Simulation summary

## bimolecular gas-phase addition step CH4 + MoO2Cl2 → Mo(CH3O)(OH)Cl2
ωB97X-D3(BJ) results
reaction entropy change ΔS at 298 K and a pressure of 1 bar: -99.8 J/(mol K)
zero-point vibrational energy contribution to the heat of reaction: 9.5 kJ/mol

## bimolecular gas-phase abstraction step SiH3 + WO2Cl2 → SiH3Cl + WO2Cl
ωB97X-D3(BJ) results
reaction entropy change ΔS at 298 K and a pressure of 1 bar: 18.2 J/(mol K)
zero-point vibrational energy contribution to the heat of reaction: 7.4 kJ/mol

## silyl-transfer reaction ScCl3 + SiH4 → Sc(SiH3)Cl2 + HCl in the gas phase
ωB97X-D3(BJ) results
reaction entropy change ΔS at 298 K and a pressure of 1 bar: 27.2 J/(mol K)
zero-point vibrational energy contribution to the heat of reaction: -5.9 kJ/mol

## the gas-phase addition OsO4 + NH3 → OsO3(NH2)(OH)
ωB97X-D3(BJ) results
reaction entropy change ΔS at 298 K and a pressure of 1 bar: -123.7 J/(mol K)
zero-point vibrational energy contribution to the heat of reaction: 8.3 kJ/mol

## the gas-phase protolysis MoOF4 + N2H4 → MoO(NH2NH)F3 + HF
ωB97X-D3(BJ) results
reaction entropy change ΔS at 298 K and a pressure of 1 bar: -23.6 J/(mol K)
zero-point vibrational energy contribution to the heat of reaction: -4.9 kJ/mol

## gas-phase protolysis Ru(CH3)Cp(CO)2 + HCl → RuCpCl(CO)2 + CH4
ωB97X-D3(BJ) results
reaction entropy change ΔS at 298 K and a pressure of 1 bar: -1.2 J/(mol K)
zero-point vibrational energy contribution to the heat of reaction: 6.1 kJ/mol

## gas-phase reaction CoCp(CO)2 + Si(OH)4 → Co(OSi(OH)3)(CO)2 + CpH, second reactant: a molecular model of a silanol, in a model with no Si-H; surface modeled: silica
ωB97X-D3(BJ) results
remark: the new group bends back onto the metal, which a surface may not allow
reaction entropy change ΔS at 298 K and a pressure of 1 bar: 30.1 J/(mol K)
zero-point vibrational energy contribution to the heat of reaction: -8.3 kJ/mol

## gas-phase reaction Si(CH3)3(NHSi(CH3)3) + SiH3NHSiH3 → Si(CH3)3(N(SiH3)2) + Si(CH3)3(NH2), second reactant: a molecular model of an imide bridge; surface modeled: silicon nitride
ωB97X-D3(BJ) results
reaction entropy change ΔS at 298 K and a pressure of 1 bar: -1.7 J/(mol K)
zero-point vibrational energy contribution to the heat of reaction: 1.6 kJ/mol

## bimolecular gas-phase addition step SiH4 + MoOCl3 → Mo(SiH3)(OH)Cl3
ωB97X-D3(BJ) results
reaction entropy change ΔS at 298 K and a pressure of 1 bar: -143.5 J/(mol K)
zero-point vibrational energy contribution to the heat of reaction: 11.3 kJ/mol

## the gas-phase reaction MoOF4 + Si(OH)(OSiH3)3 → Mo(OSi(OSiH3)3)(OH)F4, second reactant: a molecular model of a lone silanol; surface modeled: silica
ωB97X-D3(BJ) results
reaction entropy change ΔS at 298 K and a pressure of 1 bar: -202.8 J/(mol K)
zero-point vibrational energy contribution to the heat of reaction: 6.7 kJ/mol

## gas-phase reaction CH3C(O)OH + cyclo[OSiH2OSiH2OSiH2] → CH3C(O)OSiH2OSiH2OSiH2OH, second reactant: a molecular model of a siloxane ring of three Si; surface modeled: silica
ωB97X-D3(BJ) results
reaction entropy change ΔS at 298 K and a pressure of 1 bar: -145.3 J/(mol K)
zero-point vibrational energy contribution to the heat of reaction: 2.7 kJ/mol

## the gas-phase protolysis TiCl4 + (CH3)2NNH2 → Ti(CH3N(CH3)NH)Cl3 + HCl
ωB97X-D3(BJ) results
reaction entropy change ΔS at 298 K and a pressure of 1 bar: -18.0 J/(mol K)
zero-point vibrational energy contribution to the heat of reaction: -13.1 kJ/mol

## gas-phase reaction HfCpCl3 + Si(OH)3(Si(OH)3) → Hf(Si(OH)3)CpCl2 + SiCl(OH)3, second reactant: a molecular model of an oxygen vacancy, which is an Si-Si bond; surface modeled: silica
ωB97X-D3(BJ) results
reaction entropy change ΔS at 298 K and a pressure of 1 bar: 1.7 J/(mol K)
zero-point vibrational energy contribution to the heat of reaction: -2.1 kJ/mol

## gas-phase reaction Hf(CH3O)3Cp + Si(OH)(CH3)(OSiH3)2 → Hf(OSi(CH3)(OSiH3)2)(CH3O)3 + CpH, second reactant: a molecular model of a silanol beside a methyl; surface modeled: a low-k organosilicate
ωB97X-D3(BJ) results
reaction entropy change ΔS at 298 K and a pressure of 1 bar: -34.1 J/(mol K)
zero-point vibrational energy contribution to the heat of reaction: 1.4 kJ/mol

## gas-phase reaction Si(CH3)2(N(CH3)2)2 + B(OH)(OSiH3)2 → Si(CH3)2(N(CH3)2)(OB(OSiH3)2) + HN(CH3)2, second reactant: a molecular model of boron's hydroxyl; surface modeled: silica
ωB97X-D3(BJ) results
reaction entropy change ΔS at 298 K and a pressure of 1 bar: -5.8 J/(mol K)
zero-point vibrational energy contribution to the heat of reaction: 2.0 kJ/mol

## Al(CH3)2Cl + SiF2 → Al(SiClF2)(CH3)2 (insertion, gas phase)
ωB97X-D3(BJ) results
reaction entropy change ΔS at 298 K and a pressure of 1 bar: -155.9 J/(mol K)
zero-point vibrational energy contribution to the heat of reaction: 6.4 kJ/mol

## the gas-phase abstraction Al(CH3)2Cl + H → Al(CH2)(CH3)Cl + H2
ωB97X-D3(BJ) results
reaction entropy change ΔS at 298 K and a pressure of 1 bar: 15.4 J/(mol K)
zero-point vibrational energy contribution to the heat of reaction: -6.1 kJ/mol

## the gas-phase oxidative addition Pt(CH3)2(cod) + SiH4 → PtH(SiH3)(CH3)2(cod), cod: 1,5-cyclooctadiene
ωB97X-D3(BJ) results
remark: a species has a lower, rearranged form
reaction entropy change ΔS at 298 K and a pressure of 1 bar: -148.1 J/(mol K)
zero-point vibrational energy contribution to the heat of reaction: 12.8 kJ/mol

## gas-phase oxidative addition Rh(hfac)(CO) + NH3 → RhH(hfac)(NH2)(CO), hfac: hexafluoroacetylacetonate
ωB97X-D3(BJ) results
reaction entropy change ΔS at 298 K and a pressure of 1 bar: -154.8 J/(mol K)
zero-point vibrational energy contribution to the heat of reaction: 2.8 kJ/mol

## the gas-phase oxidative addition Rh(acac) + CH4 → RhH(acac)(CH3), acac: acetylacetonate
ωB97X-D3(BJ) results
remark: a ground state's spin is unsure
reaction entropy change ΔS at 298 K and a pressure of 1 bar: -142.8 J/(mol K)
zero-point vibrational energy contribution to the heat of reaction: 0.7 kJ/mol

## gas-phase reaction HfI4 + Si(OH)(CH3)(OSiH3)2 → Hf(OSi(CH3)(OSiH3)2)I3 + HI, second reactant: a molecular model of a silanol beside a methyl; surface modeled: a low-k organosilicate
ωB97X-D3(BJ) results
reaction entropy change ΔS at 298 K and a pressure of 1 bar: -40.5 J/(mol K)
zero-point vibrational energy contribution to the heat of reaction: -10.5 kJ/mol

## the gas-phase addition MoO2I2 + H2 → Mo(OH)2I2
ωB97X-D3(BJ) results
reaction entropy change ΔS at 298 K and a pressure of 1 bar: -89.8 J/(mol K)
zero-point vibrational energy contribution to the heat of reaction: 25.4 kJ/mol

## the gas-phase oxidative addition IrCl(CO)2 + SiH2Cl2 → Ir(SiH2Cl)Cl2(CO)2
ωB97X-D3(BJ) results
reaction entropy change ΔS at 298 K and a pressure of 1 bar: -176.0 J/(mol K)
zero-point vibrational energy contribution to the heat of reaction: 3.8 kJ/mol

## the gas-phase insertion TiCl4 + SiCl2 → Ti(SiCl3)Cl3
ωB97X-D3(BJ) results
reaction entropy change ΔS at 298 K and a pressure of 1 bar: -163.0 J/(mol K)
zero-point vibrational energy contribution to the heat of reaction: 5.1 kJ/mol

## gas-phase reaction Al(CH3CH(CH3)O)(CH3)2 + Si(NH2)(OSiH3)3 → Al(NHSi(OSiH3)3)(CH3CH(CH3)O)(CH3) + CH4, second reactant: a molecular model of an amino group on oxide; surface modeled: silicon oxynitride
ωB97X-D3(BJ) results
remark: the new group bends back onto the metal, which a surface may not allow
reaction entropy change ΔS at 298 K and a pressure of 1 bar: -106.6 J/(mol K)
zero-point vibrational energy contribution to the heat of reaction: 3.0 kJ/mol

## metathesis reaction MoBr4 + AlCl3 → MoBr3Cl + AlBrCl2 in the gas phase
ωB97X-D3(BJ) results
reaction entropy change ΔS at 298 K and a pressure of 1 bar: 23.9 J/(mol K)
zero-point vibrational energy contribution to the heat of reaction: 0.0 kJ/mol

## gas-phase reaction Al(CH3CH(CH3)O)(CH3)2 + SiF(OH)(OSiH3)2 → Al(OSiF(OSiH3)2)(CH3CH(CH3)O)(CH3) + CH4, second reactant: a molecular model of a silanol beside a fluoride; surface modeled: silica
ωB97X-D3(BJ) results
remark: the new group bends back onto the metal, which a surface may not allow
reaction entropy change ΔS at 298 K and a pressure of 1 bar: -118.5 J/(mol K)
zero-point vibrational energy contribution to the heat of reaction: 8.2 kJ/mol

## the gas-phase oxidative addition Ir(acac)(CO)2 + CH4 → IrH(acac)(CH3)(CO)2, acac: acetylacetonate
ωB97X-D3(BJ) results
remark: a species has a lower, rearranged form
reaction entropy change ΔS at 298 K and a pressure of 1 bar: -127.2 J/(mol K)
zero-point vibrational energy contribution to the heat of reaction: 2.2 kJ/mol

## bimolecular gas-phase addition step HCHO + MoO2Br2 → Mo(HCOO)(OH)Br2
ωB97X-D3(BJ) results
reaction entropy change ΔS at 298 K and a pressure of 1 bar: -142.5 J/(mol K)
zero-point vibrational energy contribution to the heat of reaction: 11.0 kJ/mol

## formation of HfCl3 and HCl from HfCl4 and a free H atom via gas-phase abstraction
ωB97X-D3(BJ) results
reaction entropy change ΔS at 298 K and a pressure of 1 bar: 51.5 J/(mol K)
zero-point vibrational energy contribution to the heat of reaction: 13.5 kJ/mol

## gas-phase oxidative addition Ir(EtCp) + HI → IrH(EtCp)I
ωB97X-D3(BJ) results
reaction entropy change ΔS at 298 K and a pressure of 1 bar: -167.6 J/(mol K)
zero-point vibrational energy contribution to the heat of reaction: 14.3 kJ/mol

## gas-phase abstraction Pt(MeCp)(CH3)3 + CH3 → Pt(cyclo[C(CH2)CHCHCHCH])(CH3)3 + CH4
ωB97X-D3(BJ) results
reaction entropy change ΔS at 298 K and a pressure of 1 bar: -13.2 J/(mol K)
zero-point vibrational energy contribution to the heat of reaction: 4.3 kJ/mol